- hydroxylated MgO(111), with 13.1 bridging OH per nm², reaction O-H* + InMe3 → O-InMe2* + CH4 (first ligand exchange), 0.91 nm² cell: r2SCAN+rVV10 (remark: not checked against measurements) initial-state adsorption energy ΔE_ads (negative if energetically favourable) -1.16 eV, energy of reaction ΔEr (reactants and products both separated) -1.45 eV, ΔE_rxn from separated reactants to products still adsorbed on the surface -1.64 eV, energy cost of releasing the product molecule from the surface into the gas phase 0.19 eV
- 2×1-reconstructed Si(001), otherwise H-terminated, reaction NH3(g) → NH2* + H* (dissociative adsorption; NH2 goes to the Si atom and H to the Ge atom) at the two atoms of one dimer (bare Si and bare Ge), 2.36 nm² simulation cell: RPBE//r2SCAN+rVV10 (remark: not checked against measurements) binding energy before reaction (negative if bound) -0.94 eV, reaction energy with the separated reactants as the zero of energy, to the product -1.41 eV
- Si(100) 2×1 with both atoms of every dimer bearing one H, etch step H2O2(g) → H2O (near the surface, with no covalent bond to it) + O (on its neighbour Si and the site's own Si), with the surface's Si-Si (the named bond) parted (the first reaction of H2O2 near the Si-Si back bond of (*Si)2Si(OH)2; once the site has reacted with 1 H2O), in-plane supercell area: 1.18 nm2: HSE06-D3(BJ)//r2SCAN+rVV10 with a CCSD(T) cluster correction (remark: not checked against measurements) initial-state adsorption energy E_ads (negative values indicate binding) -0.54 eV, reaction energy with the separated reactants as the zero of energy -5.91 eV
- clean GaAs(110), etch step HF(g) → F (on 1 Ga) + H (on 1 As) (HF splitting its H-F bond, starting over Ga and As), lateral cell size: 1.35 nm²: rev-vdW-DF2//r2SCAN+rVV10 (remark: not checked against measurements) binding energy of the reactant to the surface (negative if bound) -0.48 eV, product energy minus the sum of the isolated reactant energies -0.59 eV, energy of the same dissociation (from the separated reactants to its lowest product found, which may be bonded otherwise than in the equation) -0.79 eV
- SiO2(101) surface (α-cristobalite) bearing 4.9 OH/nm² as single silanols, reaction O-SiH(NMe2)2* + H2O → O-SiH(NMe2)(OH)* + HNMe2 (co-reactant's ligand exchange; following O-H* + SiH(NMe2)3 → O-SiH(NMe2)2* + HNMe2; the grafted Si is bonded to one O of the surface), 1.63 nm² simulation cell: ωB97M-V//r2SCAN+rVV10 (remark: not checked against measurements) binding energy before reaction (negative if bound) -0.70 eV, energy change from the separated reactants to the separated products, at the energetically preferred site found -0.50 eV
- 4H-SiC(0001):H (1 H per top Si), etch step (*C)3SiH + HCl(g) → (*C)2SiHCl + *CH (HCl breaking the Si-C back bond), lateral cell size: 0.98 nm²: rev-vdW-DF2//r2SCAN+rVV10 (remark: not checked against measurements; on the hexagonally stacked one of this polytype's two terraces) binding energy of the reactant to the surface (negative if bound) -0.11 eV, product energy minus the sum of the isolated reactant energies 1.14 eV
- β-Si3N4(0001) with surface group densities of 6.0 nm⁻² for OH and 6.0 nm⁻² for NH, etch step (*N)2(*NH)SiF + HCl(g) → (*N)2SiClF···*NH2 (HCl adding across the Si-N back bond (to *NH)), lateral cell size: 1.50 nm²: HSE06-D3(BJ)//r2SCAN+rVV10 with a CCSD(T) cluster correction (remark: not checked against measurements; the surface is metastable, as it has a lower form) binding energy of the reactant to the surface (negative if bound) -0.22 eV, product energy minus the sum of the isolated reactant energies 0.98 eV
- Ge(110) surface with H termination, reaction SiH3(g) + H* → SiH4(g) (abstraction by a radical) at a surface Ge atom, 1.36 nm² simulation cell: RPBE//r2SCAN+rVV10 (remark: not checked against measurements; the surface has already gained unpaired spins) binding energy before reaction (negative if bound) 0.26 eV
- clean a-InGaZnO4, etch step CH3F(g) → CH3 (on 1 O) + F (on 1 In and 1 Zn) (CH3F breaking its C-F bond), in-plane supercell area: 1.16 nm2: ωB97M-V//r2SCAN+rVV10 (remark: not checked against measurements; one patch of a glass that a learned potential made) initial-state adsorption energy E_ads (negative values indicate binding) -0.82 eV, reaction energy with the separated reactants as the zero of energy -0.50 eV
- pristine RuAl(110) surface, etch step CHF3(g) → CHF2 (on 2 Ru) + F (on 1 Al and 1 Ru) (CHF3 breaking its C-F bond), in-plane supercell area: 1.00 nm2: r2SCAN+rVV10 (remark: not checked against measurements; r2SCAN+rVV10's magnetism here may be an artefact) initial-state adsorption energy E_ads (negative values indicate binding) -0.24 eV, reaction energy with the separated reactants as the zero of energy -1.28 eV
- GaN(0001) surface with spectator H adatoms away from the reaction site, reaction GaH(g) + NH2* → NH(GaH2)* (insertion in a surface bond) at a surface Ga atom, 3/4 ML H, with an H-terminated Ga neighbour, 1.05 nm² supercell: ωB97M-V//r2SCAN+rVV10 (remark: not checked against measurements; the surface rearranged as it relaxed) binding energy before reaction (negative if bound) -2.84 eV, reaction energy with the separated reactants as the zero of energy, to the product -1.90 eV
- H-covered Si0.75Ge0.25(001)-2×1, strained to the lattice of Si (−1.0%), reaction GeH4(g) + H* → GeH3* + H2(g) (exchange with a surface group; the molecule's Ge atom gives one of its own H atoms to the leaving group, and takes the surface's) at a surface Si atom, 2.36 nm² cell: rev-vdW-DF2//r2SCAN+rVV10 (remark: not checked against measurements; one random arrangement of the alloy) binding energy before reaction (negative if bound) -0.19 eV
- amorphous Si2N2O with NH2, OH and NH surface densities of 1.7, 3.4 and 3.4 nm⁻², respectively, etch step (*NH)2(*O)Si(OH) + HCl(g) → (*NH)(*O)SiCl(OH) + *NH2 (HCl breaking the Si-N back bond), Si site, starting coordination 2 O (1.62, 1.66 Å) + 2 N (1.70, 1.73 Å), rupture of the 1.73 Å bond, lateral cell area 1.18 nm²: rev-vdW-DF2//r2SCAN+rVV10 (remark: not checked against measurements; a proton is already shared or passed in the adsorbed state; one patch of a glass that a learned potential made; one site of one small amorphous model; the surface is metastable, as it has a lower form) binding energy of the reactant to the surface (negative if bound) -0.78 eV
- clean a-HfO2, ligand transfer O* + SO2Cl2 → O-SO2Cl* + Cl*, which hands Cl to a top Hf atom (originally bonded to 5 O), in-plane supercell area: 1.19 nm2: RPBE//r2SCAN+rVV10 (remark: not checked against measurements; one patch of a glass that a learned potential made) initial-state adsorption energy E_ads (negative values indicate binding) 0.16 eV, reaction energy with the separated reactants as the zero of energy -1.38 eV, product energy relative to the isolated reactants, at the most favourable site found -2.19 eV
- β-phase ZrF4(-111), ligand transfer F* + SiHCl(CH3)2 → Cl* + SiHF(CH3)2, which hands Cl to a top Zr atom (originally bonded to 6 F), in-plane supercell area: 1.80 nm2: RPBE//r2SCAN+rVV10 (remark: not checked against measurements) initial-state adsorption energy E_ads (negative values indicate binding) 0.32 eV, reaction energy at infinite separation of both reactants and products 0.02 eV, reaction energy to the adsorbed products, referenced to the separated reactants, excluding desorption 0.52 eV, reaction energy of the product desorption step -0.50 eV
- hydroxylated α-Al2O3(0001) with 15.3 bridging OH/nm², reaction O-SiMe3* + ZnEt2 → O-ZnEt* + SiMe3Et (inhibitor's displacement; following O-H* + SiMe3(NMe2) → O-SiMe3* + HNMe2; the grafted Si is bonded to one O of the surface), 1.37 nm² simulation cell: RPBE//r2SCAN+rVV10 (remark: not checked against measurements) binding energy before reaction (negative if bound) 0.61 eV, E_rxn (separated products vs. separated reactants) -0.36 eV, energy change from the separated reactants to the separated products, at the energetically preferred site found -0.62 eV, reaction energy to the adsorbed product state, referenced to the separated reactants, before desorption 0.01 eV, E_des (product) -0.37 eV
- m-ZrO2(-111) fluorinated to 18.0 F per nm², ligand transfer F* + Sn(acac)2 → acac* + SnF(acac), which hands acac to a top Zr atom (originally bonded to 5 F and 3 O), in-plane supercell area: 1.33 nm2: rev-vdW-DF2//r2SCAN+rVV10 (remark: not checked against measurements; the starting site has a lower form; the surface is metastable, as it has a lower form) initial-state adsorption energy E_ads (negative values indicate binding) -0.58 eV, reaction energy at infinite separation of both reactants and products -0.58 eV, reaction energy to the adsorbed products, referenced to the separated reactants, excluding desorption -1.80 eV, reaction energy of the product desorption step 1.22 eV
- bare rhodium (111) facet, etch step HF(g) → F (on 3 Rh) + H (on 3 Rh) (HF breaking its H-F bond), in-plane supercell area: 0.99 nm2: RPBE//r2SCAN+rVV10 (remark: not checked against measurements; its electronic state is in doubt; r2SCAN+rVV10's magnetism here may be an artefact) initial-state adsorption energy E_ads (negative values indicate binding) 0.08 eV, reaction energy with the separated reactants as the zero of energy 0.18 eV
- pristine mixed-dimer-terminated InP(001)-2×4, reaction H2O(g) → OH* + H* (dissociative adsorption; OH goes to the In atom and H to the P atom) at the two atoms of one dimer (bare In and bare P), 2.77 nm² simulation cell: RPBE//r2SCAN+rVV10 (remark: not checked against measurements) binding energy before reaction (negative if bound) -0.21 eV, reaction energy with the separated reactants as the zero of energy, to the product -0.15 eV
- hydroxylated β-Ga2O3(010) with 5.8 terminal and 5.8 bridging OH/nm², reaction O-H* + ZrCl4 → O-ZrCl3* + HCl (first ligand exchange), 1.37 nm² simulation cell: RPBE//r2SCAN+rVV10 (remark: not checked against measurements) binding energy before reaction (negative if bound) -0.78 eV, energy change from the separated reactants to the separated products, at the energetically preferred site found -0.41 eV
- hydroxylated TiO2 (anatase) (001), 4.7 terminal OH/nm^2, reaction O-H* + InMe3 → O-InMe2* + CH4 (first ligand exchange), 1.28 nm² simulation cell: RPBE//r2SCAN+rVV10 (remark: not checked against measurements) binding energy before reaction (negative if bound) -0.03 eV, energy change from the separated reactants to the separated products, at the energetically preferred site found -1.55 eV
- HfF4(100) surface, ligand transfer F* + AlCl(CH3)2 → Cl* + AlF(CH3)2, which hands Cl to a top Hf atom (originally bonded to 6 F), in-plane supercell area: 1.52 nm2: ωB97M-V//r2SCAN+rVV10 (remark: not checked against measurements) initial-state adsorption energy E_ads (negative values indicate binding) -1.82 eV, reaction energy at infinite separation of both reactants and products 0.01 eV, reaction energy to the adsorbed products, referenced to the separated reactants, excluding desorption -1.80 eV, reaction energy of the product desorption step 1.81 eV
- NH2- and H-covered AlN(10-10), each outermost Al bearing one NH2 and each outermost N one H, reaction N-H* + MoO2Cl2 → N-MoO2Cl* + HCl (first ligand exchange), 0.93 nm² simulation cell: rev-vdW-DF2//r2SCAN+rVV10 (remark: not checked against measurements) binding energy before reaction (negative if bound) -1.36 eV, E_rxn (separated products vs. separated reactants) -0.07 eV, energy change from the separated reactants to the separated products, at the energetically preferred site found -0.35 eV, reaction energy to the adsorbed product state, referenced to the separated reactants, before desorption -1.32 eV, E_des (product) 1.25 eV